Computed values

Formula, Symmetry, System, Theory, Remark, Result, experiment
hexagonal RbLiO (rubidium lithium oxide), P6₃/mmc, "(112̄0) facet, 6.8-Å-thick slab", r2SCAN+rVV10, -, electron affinity 0.65 eV, -
cubic ordered Al₀.₇₅Ga₀.₂₅Sb, P4̄3m, -, PET-OMAD-S (machine-learned potential), -, heat of formation -0.12 eV/atom, -
rhombohedral ScBi₂FeO₆ (scandium bismuth iron oxide), R3, "chlorine substitutional on oxygen (Cl_O) (site 1 of 2), Cl doping level: 16.7%", GGA-PBEsol, not the ground state, M_tot per cell 4.009 μ_B; largest on-site spin moment 3.172 μ_B, -
rhombohedral GaS (gallium monosulfide), R3̄m, "freestanding sheet, 2 monolayers", r2SCAN+D3(BJ), -, electron affinity 3.72 eV, -
hexagonal RhCo intermetallic, P6₃/mmc, "(101̄0) facet, 4.5-Å-thick slab", GGA-PBEsol, -, ⟨d_NN⟩ 2.440 Å; slab thickness between the outermost nuclei 3.456 Å; shortest interatomic distance d_min 2.362 Å, -
CoCuSi₂ (cobalt copper silicide), -, "film with its surfaces parallel to the (010) planes, thickness: approx. 11 Å, indexing: ordered cell, substitution: Li for outermost Cu", GGA-PBEsol, -, ⟨d_NN⟩ 2.309 Å; thickness t measured between outermost atomic centres 10.89 Å; nearest-neighbor distance between a substituted site and the rest of the film 2.567 Å, -
tetragonal ordered InAs₀.₈Sb₀.₂, I4̄m2, "(100) facet, 4.4-Å-thick slab", GGA-PBEsol, -, ⟨d_NN⟩ 2.612 Å; slab thickness between the outermost nuclei 3.390 Å; shortest interatomic distance d_min 2.585 Å, -
t-zirconium(IV) oxide, -, "(100) facet, 3.6-Å-thick slab", GGA-PBEsol, -, theoretical energy band gap 3.61 eV, "bulk ZrO2 (tetragonal, P42/nmc): band gap = 5.8 eV"
SnWO5, Pmc21, -, LDA, -, "modulus of rigidity (Hill average) 74.84 GPa; VRH Young's modulus 191.5 GPa; highest Γ-point phonon frequency of the simulation cell 940.1 cm-1; VRH Poisson's ratio 0.280; longitudinal wave velocity of the polycrystalline aggregate 5.879 km s⁻¹; speed of sound (shear waves, polycrystal) 3.252 km s⁻¹", -
hexagonal ordered Ta₀.₄Nb₀.₆N, P6̄m2, "hafnium substitutional on tantalum (Hf_Ta), 1/8 substitution", GGA-PBE, doubtful, DOS within ~0.4 eV of E_F 0.158 states/eV per atom, -
hexagonal BN (boron nitride), P6̄m2, "freestanding sheet, 2 monolayers", LDA, doubtful, electron affinity 1.82 eV, "BN (cubic, F-43m): electron affinity = -0.3 eV"
Mg2Hg2ZnTe5, Cm, "(010) surface, 6.8 Å film", r²SCAN, doubtful: it includes the strain energy of another functional's geometry, surface energy γ 0.28 J/m2, -